Compound, Symmetry, System, Functional, Calculated band gap [eV]
rocksalt hafnium(IV) carbide, "Fm-3m, no. 225", "+1.5% [110] uniaxial strain, lateral dimensions fixed", rVV10, 0.0
Ti2V3S4Se6, P3m1, on the lattice of Ti2Sn3S4Se6, HSE03, 0.0
V4Ir6AlIn, I4/mmm, -, HSE06 hybrid DFT, 0.0
SiCN2, Pmn21, "+3% biaxial strain in the (001) plane, other dimensions held", DD-r2SCANH, 3.3